According to HSE06 ΔSCF, an O atom (bonded to 2 Si at 1.62 Å with an angle of 151°; 2.7 Å into the amorphous SiO2 from the Si/SiO2 interface at the channel's upper face) in a stack of La-doped HfO$_{2}$/SiO$_{2}$ gate stack on Si(001) (remark: atoms' shifts narrowly missed their lab check; one small model of the interface) has an O 1s core-electron binding-energy shift ΔE$_{b}$ against the interior average of the amorphous SiO$_{2}$ on the top face of the channel of -0.08 eV. At the HSE06-D3(BJ)//r2SCAN+rVV10 level, the reaction O-H* + SiCl4 → O-SiCl3* + HCl (first ligand exchange) on OH- and H-passivated Si(100)-2×1 with one of each per dimer, lined up on opposite sides of the dimer row (A$_{cell}$ = 1.18 nm²) (remark: not checked against measurements) shows a binding energy of the reactant to the surface (negative if bound) of -0.42 eV, a ΔE$_{rxn}$ (separated reactants → separated products) of -0.64 eV, a reaction energy ΔE from non-interacting reactants to adsorbed products, desorption not included of -0.84 eV and a desorption energy of the gas-phase product of 0.20 eV. According to B2GP-PLYP-D3(BJ)//ωB97X-D3(BJ), the gas-phase dissociative electron attachment e⁻ + WF5(OtBu) → WF5⁻ + OtBu (remark: not checked against measurements) has a thermodynamic threshold energy at 0 K of 2.09 eV. At the ωB97M-V//ωB97X-D3(BJ) level, loss of OH from gas-phase WO(OH)$_{2}$⁺ to form WO(OH)⁺ (remark: not checked against measurements) shows a dissociation energy at 0 K of 5.50 eV. At the rev-vdW-DF2//r2SCAN+rVV10 level, the reaction C5H14NSi* + H2 → SiMe3(NMe2) + H* at a full inhibitor layer of (dimethylamino)trimethylsilane (bound by SiMe3(NMe2) → SiC5H14N* + ½ H2; 2.0 per nm²) on Mo (110), bare (in-plane cell area 1.54 nm²) (remark: r2SCAN+rVV10 missed its lab check on layers' densities and losses) shows an activation energy from the adsorbed state of 0.19 eV, a ΔE$_{TS}$ (vs. separated reactants) of 0.08 eV, a largest barrier from a minimum on the path itself of 1.18 eV, a reaction energy with the products still adsorbed, referenced to the separated reactants of -0.46 eV, a ΔE$_{rxn}$ (separated reactants → separated products) of 0.46 eV and a desorption energy of the gaseous by-product of 0.92 eV. At the r2SCAN on r2SCAN+rVV10 geometries level, a surface Hf atom (bonded to 6 O and H; 1.6 Å below the adsorbate-free surface's top heavy atom) beside intact adsorbed SiHMe3 on hydroxylated monoclinic HfO2(-111), with 2.3 terminal OH and 2.3 bridging OH per nm² (coverage 0.76 per nm²) shows a ground-state Bader charge of Hf of 2.64 e and a Bader charge on core-ionised Hf, counting the hole's positive charge of 2.77 e. At the r2SCAN with spin–orbit coupling + Boltzmann transport with a constant relaxation time level, CaRh2Ge2 (I4/mmm) (r2SCAN structure) (remark: the same calculation in r2SCAN missed its lab check on Hall coefficients for a constant mean free path; the mean Hall coefficient's sign depends on the scattering that is assumed) shows a low-field Hall coefficient R$_{0}$ for H ∥ a at T = 295 K of 4.11 ×10⁻¹⁰ m³/C, an ordinary Hall resistivity per unit field ρ$_{H}$/B at 295 K for weak B along c (negative for electron-like conduction) of -0.694 ×10⁻¹⁰ m³/C and an ordinary R$_{H}$ at 295 K (low-field limit, directional average, negative if electron-like) of 2.51 ×10⁻¹⁰ m³/C. At the r²SCAN level, O interstitial in a TaC(001)/monoclinic HfO$_{2}$(001)/TaC(001) stack (interface 1, 2.6 Å from the electrode's surface plane, 7.5×10¹³ /cm²) (remark: one site in one model; the defect moves or rebonds away from this site; includes a wider rearrangement of the stack; not checked against measurements) shows a defect formation energy at the electrode Fermi level, referenced to O$_{2}$ molecules of -3.99 eV.